Calculated properties

MgNb2Ir3 [P4/mmm]
functional: PET-OMAD-S (machine-learned potential)
elastic constant C44: 104.0 GPa
Poisson's ratio (Hill average): 0.332
longitudinal speed of sound in a polycrystal: 4.620 km/s
transverse speed of sound in a polycrystal: 2.318 km/s
elastic Debye temperature: 311.3 K

SrTiF6 [R-3m], (11-20) surface, 14.3 Å film
functional: r2SCAN
ionization energy: 9.7 eV

Fe8Sn [I4/mmm]
functional: PBEsol
density of states within about 0.2 eV of the Fermi level: 1.181 states/eV per atom
spin polarisation near the Fermi level: 17.18 %
largest spin moment on one atom: 1.528 μB

bcc vanadium
functional: PBEsol
density of states within about 0.4 eV of the Fermi level: 1.633 states/eV per atom